{"formula": "Cu2CdTiS4 (copper cadmium titanium sulfide)", "sg": "I-42m", "xc": "PET-MAD-S 1.6 (machine-learned potential)", "bulk modulus [GPa]": 79}
{"formula": "Sr2BN2Br", "sg": "R-3m", "xc": "r2SCAN", "formation energy per atom [eV per atom]": -1.67}
{"formula": "L21 ZrPd2In", "xc": "LDA+SOC", "D(E) averaged from about 0.2 eV below to about 0.2 eV above E_F [states/eV per atom]": 0.690, "⟨v_F⟩ [10⁵ m/s]": 3.923}
{"formula": "BaAu2O4 (barium gold oxide)", "sg": "I4_1/a", "case": "uniaxially strained by +2.4% along [001], zero transverse strain", "xc": "r2SCAN+D3(BJ)-ATM", "lowest Γ-point phonon frequency excluding acoustic modes (imaginary reported as negative) [cm^-1]": 83.88, "average ε_∞": 5.957, "zero-frequency electronic refractive index (directional average)": 2.441}
{"formula": "NaZnIrH6 (sodium zinc iridium hydride)", "sg": "F-43m", "xc": "SCAN", "remark": "doubtful", "electron effective mass [mₑ]": 0.67}
{"formula": "Mg-Ti-Ag compound Mg3TiAg4", "sg": "P4/mmm", "xc": "HSE06", "formation energy per atom [eV per atom]": -0.08}
{"formula": "GaAl3N3As", "sg": "P3m1", "case": "-0.8% biaxial strain parallel to (0001)", "xc": "HSE06", "volume [A^3/atom]": 13.0}
{"formula": "Sc2InGa2N5 (scandium indium gallium nitride)", "sg": "I4mm", "xc": "PBEsol", "remark": "without LO-TO splitting", "top zone-centre optical mode [cm^-1]": 696}